First-principles data

SrZn2As2 [P-3m1] | DFT (r2SCAN) | dE_g/dT due to thermal expansion at 300 K: -0.13 meV/K | lattice expansion contribution to the zero-point renormalization of the band gap: -16 meV | implicit (lattice dilation) shift of E_g at 300 K from its static-lattice value: -43 meV
2H-MoS2 [P63/mmc] | DFT (r2SCAN) | fixed-lattice el-ph contribution to dE_g/dT at 300 K: -0.18 meV/K | electron-phonon zero-point renormalization of the band gap (fixed lattice): -37 meV | electron-phonon renormalization of the band gap at 300 K (fixed lattice): -70 meV
IrSiS [P21/c] | DFT (r2SCAN) | dE_g/dT due to thermal expansion at 300 K: 0.01 meV/K | lattice expansion contribution to the zero-point renormalization of the band gap: 0.00 meV | implicit (lattice dilation) shift of E_g at 300 K from its static-lattice value: 2 meV
Cu3PSe4 [Pmn21] | DFT (r2SCAN) | dE_g/dT due to thermal expansion at 300 K: -0.11 meV/K | lattice expansion contribution to the zero-point renormalization of the band gap: -19 meV | implicit (lattice dilation) shift of E_g at 300 K from its static-lattice value: -39 meV
Sr2ZnSbN [P21/m] | DFT (r2SCAN) | temperature coefficient of the band gap at 300 K: -0.12 meV/K | band gap ZPR: -66 meV | ΔE_g at 300 K relative to the static-lattice gap: -85 meV | band gap shift ΔE_g at 300 K relative to 0 K: -19 meV | Tr(ε_∞)/3: 8.10
Ga3AlO6 [R-3] | DFT (r2SCAN) | fixed-lattice el-ph contribution to dE_g/dT at 300 K: -0.59 meV/K | electron-phonon zero-point renormalization of the band gap (fixed lattice): -517 meV | electron-phonon renormalization of the band gap at 300 K (fixed lattice): -599 meV
CuAu-I ordered InGaAs2 [P-4m2] | DFT (r2SCAN) | fixed-lattice el-ph contribution to dE_g/dT at 300 K: -0.16 meV/K | electron-phonon zero-point renormalization of the band gap (fixed lattice): -23 meV | electron-phonon renormalization of the band gap at 300 K (fixed lattice): -59 meV
monoclinic Ga2S3 [Cc] | DFT (r2SCAN) | temperature coefficient of the band gap at 300 K: -1.02 meV/K | band gap ZPR: -189 meV | ΔE_g at 300 K relative to the static-lattice gap: -404 meV | band gap shift ΔE_g at 300 K relative to 0 K: -215 meV | Tr(ε_∞)/3: 5.50; vs experiment: Ga2S3 (γ, F-43m): electronic permittivity 5.8 (298 K, infrared reflectivity)